First-principles data

Calculations on ordered AlAs0.25Sb0.75 in I-42m with PBEsol (remark: doubtful) yield a mean electronic relative permittivity of 11.49 and a long-wavelength refractive index (mean over directions) of 3.389. Calculations on Ga2AlInP4 in Cm with r2SCAN (remark: doubtful) yield a mean electronic relative permittivity of 10.74 and a long-wavelength refractive index (mean over directions) of 3.277. With PBEsol, we obtain for In2Al3As3P2 in R3m (+1% biaxial strain in the (0001) plane) (remark: doubtful) a mean electronic relative permittivity of 10.36 and a long-wavelength refractive index (mean over directions) of 3.218. With PBEsol, we obtain for AgBi3O6 in P2/m (remark: doubtful) a mean electronic relative permittivity of 8.816 and a long-wavelength refractive index (mean over directions) of 2.969. With PBEsol, we obtain for PdCaO3 in Cmcm (remark: doubtful) a mean electronic relative permittivity of 9.086 and a long-wavelength refractive index (mean over directions) of 3.014. Calculations on ordered Zn2Si0.5Ge0.5O4 in F-43m with r2SCAN yield a mean electronic relative permittivity of 3.872, a long-wavelength refractive index (mean over directions) of 1.968 and a birefringence (extraordinary less ordinary index) of 0.000. With PBEsol, we obtain for post-perovskite MgGeO3 in Cmcm a mean electronic relative permittivity of 4.020 and a long-wavelength refractive index (mean over directions) of 2.005. Experiment gives MgGeO3 (phase not stated) a refractive index of 1.759 (at 589 nm, greatest principal value). With r2SCAN, we obtain for HgCd3S3Se in R3m (remark: doubtful) a mean electronic relative permittivity of 6.869 and a long-wavelength refractive index (mean over directions) of 2.621. With HLE16, we obtain for ordered MgSi0.5Ge0.5P0.5Sb1.5 in P1 (remark: doubtful) a mean electronic relative permittivity of 10.60 and a long-wavelength refractive index (mean over directions) of 3.256. Calculations on ordered CaGa2Se1.5S2.5 in Pm with PBEsol yield a mean electronic relative permittivity of 6.544 and a long-wavelength refractive index (mean over directions) of 2.558. With PBEsol, we obtain for Ga2TaAsO8 in Cmmm (remark: doubtful) a mean electronic relative permittivity of 5.125 and a long-wavelength refractive index (mean over directions) of 2.264. With r2SCAN, we obtain for rock-salt magnesium oxide a mean electronic relative permittivity of 2.998, a long-wavelength refractive index (mean over directions) of 1.732 and a birefringence (extraordinary less ordinary index) of 0.000. In the lab, it shows an electronic permittivity of 2.945 and a refractive index of 1.736 (mean index).